Compound & Symmetry & Case & Method & Remark & Surface formation energy [J/m²] \\
\hline
Sr$_2$CaWO$_6$ & No. 59 & (001)-oriented surface & DFT-r2SCAN & - & 0.90 \\
CuSiAsS & No. 160 & (01$\bar{1}$5)-oriented surface & r²SCAN+rVV10 & may be polar & 0.95 \\
Cu2CdIn2Se5 & C2221 & (041) surface & DFT-r2SCAN & - & 0.43 \\
BaMg$_5$Au$_2$ & No. 71 & (001)-oriented surface & DFT-r2SCAN & - & 0.75 \\